Computed values

Compound; Symmetry; System; Method; Remark; Result
calcium pyrotantalate; C2/m, no. 12; native Ta interstitial; r2SCAN with HSE06 band edges; -; "transition level ε(2+/+) measured from the VBM 3.96 eV; transition level ε(2+/+) measured down from the CBM 2.29 eV; transition level ε(+/0) measured from the VBM 4.25 eV; transition level ε(+/0) measured down from the CBM 2.00 eV"
BaSi7N10; Pc, no. 7; native Si interstitial; r2SCAN with HSE06 band edges; further charges may be stable; "transition level ε(2+/+) measured from the VBM 2.67 eV; transition level ε(2+/+) measured down from the CBM 2.60 eV; transition level ε(+/0) measured from the VBM 3.45 eV; transition level ε(+/0) measured down from the CBM 1.83 eV; transition level ε(0/2−) measured from the VBM 4.10 eV; transition level ε(0/2−) measured down from the CBM 1.18 eV"
BeCu2SiSe4; I-42m, no. 121; Si antisite on the Be site; r2SCAN with HSE06 band edges; further charges may be stable; "transition level ε(0/−) measured from the VBM 1.47 eV; transition level ε(0/−) measured down from the CBM 0.23 eV"
HZO; Pc, no. 7; Al replacing Hf next to Sr replacing Hf, chemically ordered alloy; PBE0; the host may rearrange around Al_Hf–Sr_Hf(-1); transition level ε(−/3−) measured from the VBM 2.25 eV
Y4C7; P21/c, no. 14; P replacing C, 4e (0.21, 0.12, 0.95); hybrid DFT (HSE06); -; "transition level ε(+/0) measured from the VBM 1.17 eV; transition level ε(+/0) measured down from the CBM 0.01 eV"
K-phase YSiO2N; C2/c, no. 15; C replacing O, 8f (0.16, 0.48, 0.7); r2SCAN with HSE06 band edges; By its imaginary polar vibration the perfect crystal would distort at 0 K, and these numbers are for the undistorted form; "transition level ε(−/2−) measured from the VBM 3.01 eV; transition level ε(−/2−) measured down from the CBM 2.76 eV"
CdCu2GeSe2S2; C2, no. 5; Sm replacing Cd; hybrid DFT (HSE06); 4f levels left out; "transition level ε(+/0) measured from the VBM 1.19 eV; transition level ε(+/0) measured down from the CBM 0.01 eV"
4H-silicon carbide; P63mc, no. 186; Sn replacing C, Wyckoff position 2b at (1/3, 2/3, 0.44); hybrid DFT (HSE06); -; "transition level ε(3+/2+) measured from the VBM 0.08 eV; transition level ε(3+/2+) measured down from the CBM 3.06 eV; transition level ε(2+/+) measured from the VBM 0.41 eV; transition level ε(2+/+) measured down from the CBM 2.73 eV; transition level ε(+/0) measured from the VBM 0.92 eV; transition level ε(+/0) measured down from the CBM 2.22 eV"
beta-Si3N4; P63/m; interstitial H next to interstitial H; hybrid DFT (HSE06); -; "transition level ε(2+/0) measured from the VBM 1.39 eV; transition level ε(2+/0) measured down from the CBM 4.38 eV; transition level ε(0/2−) measured from the VBM 5.03 eV; transition level ε(0/2−) measured down from the CBM 0.75 eV"
Zn2Sr2O2SeS; P3m1, no. 156; H in an interstitial position; r2SCAN with HSE06 band edges; -; "transition level ε(+/−) measured from the VBM 2.30 eV; transition level ε(+/−) measured down from the CBM 0.80 eV"
TaAlCaO5; C2/c, no. 15; O vacancy defect, 8f (0.19, 0.44, 0.91); r2SCAN with HSE06 band edges; -; "transition level ε(2+/0) measured from the VBM 4.13 eV; transition level ε(2+/0) measured down from the CBM 1.41 eV; transition level ε(0/−) measured from the VBM 5.09 eV; transition level ε(0/−) measured down from the CBM 0.46 eV"
SnCdF6; R-3, no. 148; F vacancy defect; r2SCAN with HSE06 band edges; -; "transition level ε(+/−) measured from the VBM 4.82 eV; transition level ε(+/−) measured down from the CBM 1.44 eV"
α-boron; -; H in an interstitial position; hybrid DFT (HSE06); -; "transition level ε(+/−) measured from the VBM 1.34 eV; transition level ε(+/−) measured down from the CBM 0.76 eV"
PtZnBa3O6; R-3c, no. 167; Zn antisite on the Ba site; hybrid DFT (HSE06); -; "transition level ε(+/0) measured from the VBM 0.34 eV; transition level ε(+/0) measured down from the CBM 3.97 eV"
ScY3O6; Ia-3, no. 206; Ni replacing Sc; hybrid DFT (HSE06); -; "transition level ε(−/2−) measured from the VBM 4.68 eV; transition level ε(−/2−) measured down from the CBM 0.69 eV"
Al2Ru3Si3; P-1, no. 2; native Si interstitial; r2SCAN with HSE06 band edges; further charges may be stable; "transition level ε(2+/0) measured from the VBM 0.49 eV; transition level ε(2+/0) measured down from the CBM 0.11 eV"
Al2Ag2SeS3; C2, no. 5; Al vacancy defect; r2SCAN with HSE06 band edges; -; "transition level ε(2−/3−) measured from the VBM 2.01 eV; transition level ε(2−/3−) measured down from the CBM 0.91 eV"
BaSnSi3O9; P-6c2; Al on Si's site; hybrid DFT (HSE06); further charges may be stable; "transition level ε(0/−) measured from the VBM 1.11 eV; transition level ε(0/−) measured down from the CBM 4.69 eV"
Bi6SeO12; R-3, no. 148; O vacancy defect, 18f (0.04, 0.16, 0.89); hybrid DFT (HSE06); further charges may be stable; "transition level ε(2+/0) measured from the VBM 1.26 eV; transition level ε(2+/0) measured down from the CBM 1.77 eV"
MoWS4; Amm2, no. 38; Ni replacing W; r2SCAN+rVV10 with HSE06 band edges; -; "transition level ε(+/0) measured from the VBM 0.10 eV; transition level ε(+/0) measured down from the CBM 1.43 eV; transition level ε(0/−) measured from the VBM 0.57 eV; transition level ε(0/−) measured down from the CBM 0.96 eV; transition level ε(−/2−) measured from the VBM 1.11 eV; transition level ε(−/2−) measured down from the CBM 0.42 eV"
Zn3MgS4; I-42m, no. 121; H in an interstitial position; r2SCAN with HSE06 band edges; -; "transition level ε(+/−) measured from the VBM 2.25 eV; transition level ε(+/−) measured down from the CBM 1.37 eV"
β-gallium(III) oxide; -; Li replacing Ga next to Li in an interstitial position; DFT (r2SCAN); -; "transition level ε(+/0) measured from the VBM 0.19 eV; transition level ε(0/−) measured from the VBM 0.37 eV"
Ag2La2O2TeSe; P4mm, no. 99; Te vacancy defect; hybrid DFT (HSE06); -; "transition level ε(2+/+) measured from the VBM 0.62 eV; transition level ε(2+/+) measured down from the CBM 1.42 eV; transition level ε(+/0) measured from the VBM 0.63 eV; transition level ε(+/0) measured down from the CBM 1.41 eV"
lithium tantalate; Pnma, no. 62; C replacing O, crystallographic site 8d, x/a = 0.2, y/b = 0.6, z/c = 0.71; hybrid DFT (HSE06); -; "transition level ε(−/2−) measured from the VBM 3.03 eV; transition level ε(−/2−) measured down from the CBM 1.21 eV"